Computed values

[r²SCAN+rVV10] free-standing HfO2(111) (rhombohedral R3 parent phase, thickness of 5 cation layers), indexed on a 5.1 × 5.1 × 5.1 Å cell, with 1 × (OH⁻ added on the positive face and H⁺ added on the negative face) per 44 Å² cell, faces named by its polarization as cut (remark: not checked against measurements; the film left that phase as it relaxed, and what it became depends on the search): ⟨d_bond⟩ in cation layer 1 from the P+ face = 2.126 angstrom, ⟨d_bond⟩ in cation layer 2 from the P+ face = 2.123 angstrom, ⟨d_bond⟩ in cation layer 3 from the P+ face = 2.124 angstrom, ⟨d_bond⟩ in cation layer 4 from the P+ face = 2.123 angstrom, ⟨d_bond⟩ in cation layer 5 from the P+ face = 2.104 angstrom
[r²SCAN+rVV10] a free-standing (-111) film of 5 cation layers cut from monoclinic (P21/c) Hf0.5Zr0.5O2, Hf and Zr in alternate planes, with 1 HF taken up on each face per 44 Å² cell (remark: not checked against measurements; sensitive to the arrangement of H): mean nearest-neighbor cation–anion distance in cation layer 1 from the face with higher E_vac = 2.129 angstrom, mean nearest-neighbor cation–anion distance in cation layer 2 from the face with higher E_vac = 2.136 angstrom, mean nearest-neighbor cation–anion distance in cation layer 3 from the face with higher E_vac = 2.134 angstrom, mean nearest-neighbor cation–anion distance in cation layer 4 from the face with higher E_vac = 2.136 angstrom, mean nearest-neighbor cation–anion distance in cation layer 5 from the face with higher E_vac = 2.131 angstrom
[r²SCAN+rVV10] a free-standing (010) film of 6 cation layers cut from monoclinic (P21/c) ZrO2, with 2 × (O replaced by NH) on each face per 27 Å² cell (remark: not checked against measurements): avg. bond length (cation layer no. 1 from the surface, top/bottom avg.) = 2.125 angstrom, avg. bond length (cation layer no. 2 from the surface, top/bottom avg.) = 2.163 angstrom, avg. bond length (cation layer no. 3 from the surface, top/bottom avg.) = 2.140 angstrom
[r²SCAN+rVV10] suspended 12-cation-layer-thick TiO2 membrane cut parallel to the (110) plane of anatase (I41/amd), clean surface (remark: not checked against measurements): avg. bond length (cation layer no. 1 from the surface, top/bottom avg.) = 1.812 angstrom, avg. bond length (cation layer no. 2 from the surface, top/bottom avg.) = 1.958 angstrom, avg. bond length (cation layer no. 3 from the surface, top/bottom avg.) = 1.929 angstrom, avg. bond length (cation layer no. 4 from the surface, top/bottom avg.) = 1.950 angstrom, avg. bond length (cation layer no. 5 from the surface, top/bottom avg.) = 1.941 angstrom, avg. bond length (cation layer no. 6 from the surface, top/bottom avg.) = 1.944 angstrom
[r²SCAN+rVV10] freestanding (001)-oriented film of θ-phase Al2O3 (C2/m, 6 cation layers thick), planes indexed in a 11.8 × 2.9 × 5.6 Å lattice, (2×1) surface mesh, loading of 2 H2O/34 Å² on each face (remark: not checked against measurements): avg. bond length (cation layer no. 1 from the surface, top/bottom avg.) = 1.840 angstrom, avg. bond length (cation layer no. 2 from the surface, top/bottom avg.) = 1.851 angstrom, avg. bond length (cation layer no. 3 from the surface, top/bottom avg.) = 1.851 angstrom